Simulation summary

Within r2SCAN, LiAlS4 (P21/c) is found to have a calculated min. direct gap of 1.98 eV.

Pd2TiTe2 (P-3m1) was studied in PBEsol, where its calculated band gap equals 0.00 eV.